Calculated properties

With r2SCAN meta-GGA, we obtain for a lanthanum atom occupying an aluminum lattice site next to a missing oxygen atom in α-alumina (R$\bar{3}$c) (spin-polarized, total moment 1 μB at charge state +3 and 0 μB at charge state +2) (remark: one charge would lose its carrier to a band; such energies were too low in their lab check) a vertical emission energy for radiative capture of an electron by the defect in charge state +3 of 6.30 eV and a vertical photoionisation energy for hole release from charge state +3 of 0.85 eV.